Computed values

We ran BEEF-vdW on Rh3Pd5 [I-4m2] and found that its mean density of states in a window of roughly ±0.2 eV centred on E<sub>F</sub> is 2.123 states/eV per atom.
We ran MACE-MPA-0 (machine-learned potential) on rhombohedral ordered SnS<sub>0.2</sub>Te<sub>0.8</sub> [No. 166] and found that its mean atomic volume is 31.1 A^3/atom.
When hexagonal Ba<sub>5</sub>Al<sub>6</sub> [No. 187] is calculated with hybrid DFT (HSE06), the stiffness matrix element C33 is 55.47 GPa, the stiffness matrix element C44 is 15.36 GPa, the Poisson's ratio from the Hill-averaged bulk and shear moduli is 0.231, the speed of sound (longitudinal, polycrystalline) is 3.687 km/s, the polycrystalline shear wave velocity is 2.180 km/s and the θ<sub>D</sub> from elastic constants is 225.1 K.
When trigonal ScPbIO<sub>6</sub> [No. 149] is calculated with hybrid DFT (HSE06), the mean atomic volume is 14.7 A^3/atom.
We ran PBEsol+DMFT on monoclinic Ta<sub>2</sub>CrFeRu<sub>2</sub> [No. 12] (+3% uniaxial strain parallel to [100]) and found that its largest screened d-shell local moment in the paramagnetic phase is 0.990 μB, its maximum instantaneous local moment of a d shell is 2.094 μB and its m*/m<sub>band</sub> is 1.565.
When trigonal BaZrV<sub>2</sub>O<sub>8</sub> [No. 164] is calculated with AM05, the calculated band gap is 2.95 eV.
We ran MACE-MPA-0 (machine-learned potential) on rhombohedral In<sub>4</sub>Al<sub>3</sub>Sb<sub>7</sub> [No. 160] and found that its mean atomic volume is 33.4 A^3/atom.
We ran HSE12s+SOC on Y3Ru2Al [P4/mmm] and found that its mean density of states in a window of roughly ±0.2 eV centred on E<sub>F</sub> is 0.452 states/eV per atom.
When hexagonal ScAgSi [No. 189] is calculated with DFT (r2SCAN), the formation enthalpy is -0.58 eV atom⁻¹.
We ran BEEF-vdW on tetragonal Ca<sub>3</sub>PBrCl<sub>2</sub> [No. 123] and found that its formation enthalpy is -2.08 eV atom⁻¹.
When R-Nb<sub>2</sub>O<sub>5</sub> [No. 12] (-0.75% equibiaxial strain in (100)) is calculated with DFT (r2SCAN), the hole effective mass (harmonic mean over directions) is 1.913 m_e.
We ran DFT (r2SCAN) on orthorhombic Ni<sub>2</sub>Pd<sub>4</sub>Ge<sub>3</sub> [No. 38] (+1% equibiaxial strain in (001)) and found that its mean atomic volume is 14.2 A^3/atom.